formula & symmetry & case & theory & remark & result \\
\hline
Zr4PtCu & P4/mmm & neutral Pt-on-Zr antisite (Pt(Zr)) (14-fold site), supercell size: 24 atoms, reference: pure elements & SevenNet-0 (machine-learned potential) & - & defect formation energy -0.39 eV \\
W4Sn2TeS7Se4 & P1 & middle pair & r2SCAN+SOC & doubtful: it includes the strain energy of another functional's geometry & pair interaction energy E_int (negative values indicate attraction) 0.232 eV \\